aqueous Zr–N bond cleavage by HF and H3O⁺ in the ZrF3-NHZr(OH)3 cluster model of an oxidized zirconium nitride surface, via initial addition of the incoming ligand to the metal, 1 M etchant as a preformed complex, 3 added explicit waters | ωB97M-V/SMD//B3LYP-D4 (remark: this method missed its lab check; the metal has fewer neighbors than in many solids, so may react far more easily than its film; the metal may hold too few waters; ωB97M-V's barriers on metals are below measured ones; forms with a further bridge, which can be much lower, were left out) | gas-phase electronic part of the Gibbs energy barrier at 25 °C: 73.0 kJ/mol | continuum solvation part of the Gibbs energy barrier at 25 °C: -5.5 kJ/mol | zero-point part of the Gibbs energy barrier at 25 °C: -4.0 kJ/mol | thermal enthalpy part of the Gibbs energy barrier at 25 °C: -0.5 kJ/mol | entropic (-TΔS) part of the Gibbs energy barrier at 25 °C: 0.0 kJ/mol
aqueous-phase reaction of H3PO4 with the borosilicate glass cluster model SiF3-OB(OH)3⁻ that breaks the Si–O bond, plus 3 explicit H2O, etchant conc. 1 M, proceeding associatively | ωB97M-V/SMD//B3LYP-D4 (remark: this method missed its lab check) | gas-phase electronic part of the Gibbs energy barrier at 25 °C: 132.1 kJ/mol | continuum solvation part of the Gibbs energy barrier at 25 °C: -112.2 kJ/mol | zero-point part of the Gibbs energy barrier at 25 °C: -1.1 kJ/mol | thermal enthalpy part of the Gibbs energy barrier at 25 °C: -6.0 kJ/mol | entropic (-TΔS) part of the Gibbs energy barrier at 25 °C: 14.2 kJ/mol
Ge(SiH3)2F-H + HO2⁻ reaction (Ge-H oxidation in water, cluster model of SiGe), 1 M etchant, +3 explicit H2O, multi-step oxidation | ωB97M-V/SMD//B3LYP-D4 (remark: this method missed its lab check; probably too high, as this functional overestimates saddles with a long O-O bond; ωB97M-V's barriers for Ge and SiGe are far above those from measured etch rates) | gas-phase electronic part of the Gibbs energy barrier at 25 °C: 115.8 kJ/mol | continuum solvation part of the Gibbs energy barrier at 25 °C: 10.1 kJ/mol | zero-point part of the Gibbs energy barrier at 25 °C: -8.7 kJ/mol | thermal enthalpy part of the Gibbs energy barrier at 25 °C: -0.9 kJ/mol | entropic (-TΔS) part of the Gibbs energy barrier at 25 °C: 1.3 kJ/mol
the aqueous cleavage of the Si-C bond of Si(CH2SiH3)(OH)2-CH2SiH3 (a cluster model of SiC or SiCO) by water, 3 further explicit waters, in pure water, direct path with no adduct | ωB97M-V/SMD//B3LYP-D4 (remark: this method missed its lab check) | gas-phase electronic part of the Gibbs energy barrier at 25 °C: 141.1 kJ/mol | continuum solvation part of the Gibbs energy barrier at 25 °C: -4.3 kJ/mol | zero-point part of the Gibbs energy barrier at 25 °C: 3.5 kJ/mol | thermal enthalpy part of the Gibbs energy barrier at 25 °C: -4.1 kJ/mol | entropic (-TΔS) part of the Gibbs energy barrier at 25 °C: 53.0 kJ/mol